MgY2O4 (magnesium yttrium oxide) in #63 by r2SCAN meta-GGA => D_calc 4.790 g cm⁻³, mean nearest-neighbour (NN) spacing 2.197 Å, cell length a 3.207 Å, unit cell dimension b 10.73 Å, cell parameter along the c axis 10.73 Å, average of the 2 shortest interatomic distances from the Mg site 2.072 Å
Ca-Cu-Zn compound Ca2CuZn in #160 by rVV10 => D_calc 3.139 g cm⁻³, mean nearest-neighbour (NN) spacing 2.791 Å, cell length a 4.293 Å, cell parameter along the c axis 20.80 Å, average of the 6 shortest interatomic distances from the Ca site 3.108 Å
IrPd2NiGe2 in P-4m2 by r2SCAN meta-GGA => D_calc 11.60 g cm⁻³, mean nearest-neighbour (NN) spacing 2.427 Å, cell length a 3.701 Å, cell parameter along the c axis 6.362 Å, average of the 8 shortest interatomic distances from the Ir site 2.522 Å
HfZr2S3Se3 in #156 by r²SCAN+D3(BJ) => D_calc 5.338 g cm⁻³, mean nearest-neighbour (NN) spacing 2.597 Å, cell length a 3.715 Å, cell parameter along the c axis 18.07 Å, average of the 6 shortest interatomic distances from the Zr site 2.624 Å
NaCl-type CsF, uniaxially strained by +0.8% along [001] by r2SCAN meta-GGA => D_calc 4.616 g cm⁻³, mean nearest-neighbour (NN) spacing 3.002 Å, minimum first-shell coordination distance d_min of F 3.002 Å, longest F–neighbour distance in the first coordination sphere 3.031 Å, average strain perpendicular to the loading direction -0.154 % [measured: unstrained CsF (NaCl structure, Fm-3m): density = 4.638 g/cm³ (298 K, X-ray density, X-ray diffraction)]
LaCoZn in P-6m2 by r2SCAN meta-GGA (remark: doubtful: a missing or small moment may come from starting with too little spin, or none) => D_calc 7.071 g cm⁻³, mean nearest-neighbour (NN) spacing 2.665 Å, cell length a 4.188 Å, cell parameter along the c axis 4.070 Å, average of the 3 shortest interatomic distances from the Co site 2.418 Å
Cu2Te2Se in R-3m by GGA-PBEsol => D_calc 7.184 g cm⁻³, mean nearest-neighbour (NN) spacing 2.610 Å, cell length a 3.819 Å, cell parameter along the c axis 25.32 Å, average of the 6 shortest interatomic distances from the Cu site 2.610 Å
Mg-Nb-Ru-Ir compound MgNbRuIr in #216 by r2SCAN meta-GGA => D_calc 11.20 g cm⁻³, mean nearest-neighbour (NN) spacing 2.704 Å, cell length a 6.244 Å, average of the 8 shortest interatomic distances from the Nb site 2.704 Å
PbZnO2 in Pnma, at 8 GPa by HSE06 hybrid DFT => D_calc 9.151 g cm⁻³, mean nearest-neighbour (NN) spacing 2.019 Å, average of the 7 shortest interatomic distances from the Pb site 2.743 Å
Y-Ti-Pd-Cu compound YTiPdCu in #216 by r2SCAN meta-GGA => D_calc 6.944 g cm⁻³, mean nearest-neighbour (NN) spacing 2.877 Å, cell length a 6.645 Å, average of the 8 shortest interatomic distances from the Ti site 2.877 Å
CuAu-I-type PtMn, uniaxially strained by +0.8% along [001] by r2SCAN meta-GGA => D_calc 14.03 g cm⁻³, mean nearest-neighbour (NN) spacing 2.723 Å, minimum first-shell coordination distance d_min of Pt 2.723 Å, longest Pt–neighbour distance in the first coordination sphere 2.832 Å, average strain perpendicular to the loading direction -0.330 %
zincblende CoN, uniaxially strained by -4.5% along [110] by r2SCAN meta-GGA => D_calc 6.541 g cm⁻³, mean nearest-neighbour (NN) spacing 1.805 Å, minimum first-shell coordination distance d_min of N 1.805 Å, longest N–neighbour distance in the first coordination sphere 1.835 Å, average strain perpendicular to the loading direction 1.797 %
BaAu2Ge2 (barium gold germanide) in #139 by GGA-PBEsol => D_calc 10.14 g cm⁻³, mean nearest-neighbour (NN) spacing 2.803 Å, cell length a 4.598 Å, cell parameter along the c axis 10.48 Å, average of the 4 shortest interatomic distances from the Au site 2.646 Å
ScSI in #166 by r²SCAN+D3(BJ) => D_calc 4.119 g cm⁻³, mean nearest-neighbour (NN) spacing 2.726 Å, cell length a 4.199 Å, cell parameter along the c axis 32.31 Å, average of the 4 shortest interatomic distances from the Sc site 2.572 Å
Ti3RuCN3 in Pmm2 by r2SCAN meta-GGA => D_calc 6.352 g cm⁻³, mean nearest-neighbour (NN) spacing 2.066 Å, cell length a 3.049 Å, unit cell dimension b 4.233 Å, cell parameter along the c axis 6.051 Å, average of the 6 shortest interatomic distances from the Ru site 2.182 Å
Nb-Ni-Pt compound Nb2NiPt3 in #5 by GGA-PBEsol => D_calc 15.40 g cm⁻³, mean nearest-neighbour (NN) spacing 2.739 Å, cell length a 4.778 Å, unit cell dimension b 8.322 Å, cell parameter along the c axis 4.769 Å, lattice angle β of the conventional cell 109.4 degrees